r2SCAN+rVV10 run on CsCl-type VRu, (211) face finished: surface energy = 3.05 J/m2
r²SCAN run on CsBaPd4As4 [No. 123], (001) face, alternative termination finished: surface energy = 0.48 J/m2
GGA-PBE run on LiMgHf2Sb2 [No. 115], (001) face finished: surface energy = 0.43 J/m2
r2SCAN+rVV10 run on 2H-CdI2 [P-3m1], (0001) surface finished: surface energy = 0.10 J/m2
r²SCAN run on AcPt2Si2 [No. 129], (102) face (remark: perhaps lowered by a distortion) finished: surface energy = 1.19 J/m2
r²SCAN run on CaBeGe [No. 129], (001) face finished: surface energy = 0.45 J/m2
r²SCAN run on ZrBi [Cmcm], (041) surface finished: surface energy = 0.84 J/m2
r²SCAN run on Pa9Sc [P4/nmm], (001) surface finished: surface energy = 1.22 J/m2
GGA-PBE run on SrNiSn2 [Cmcm], (130) surface, no spin finished: surface energy = 0.74 J/m2
r2SCAN+rVV10 run on Ti9Mo2Re6Cd2 [No. 139], (001) face finished: surface energy = 1.03 J/m2
r2SCAN+rVV10 run on LiGaSi [F-43m], (331) surface (remark: may be polar) finished: surface energy = 0.97 J/m2
r2SCAN+rVV10 run on lanthanum diantimonide [No. 139], (101) face finished: surface energy = 0.54 J/m2
r²SCAN run on Mg3Pt4Zn [P4/mmm], (001) surface, another cut finished: surface energy = 1.92 J/m2
r2SCAN+D4 run on CuKrI [No. 129], (103) face finished: surface energy = 0.09 J/m2
GGA-PBE run on NaPa2As3 [No. 164], (0001) face finished: surface energy = 0.43 J/m2
GGA-PBE run on cubic Laves phase YPt2, (100) face, alternative termination finished: surface energy = 1.62 J/m2
r2SCAN+rVV10 run on YbCuBi [No. 186], (0001) face finished: surface energy = 1.28 J/m2
r2SCAN+rVV10 run on cubic antiperovskite Ba3BiN, (110) face, alternative termination finished: surface energy = 1.01 J/m2
r²SCAN run on CaDySi [Pnma], (112) surface finished: surface energy = 0.86 J/m2
r2SCAN+rVV10 run on β-tantalum oxynitride, (110) face finished: surface energy = 2.17 J/m2
r2SCAN+rVV10 run on CsBaAs [No. 216], (110) face finished: surface energy = 0.30 J/m2
GGA-PBE run on CsCl-type LaAg [Pm-3m], (110) surface finished: surface energy = 0.74 J/m2
r²SCAN run on MgMo6S8 [R-3], (11-20) surface finished: surface energy = 0.46 J/m2
r²SCAN run on BeGa5Te6 [No. 8], (001) face finished: surface energy = 0.06 J/m2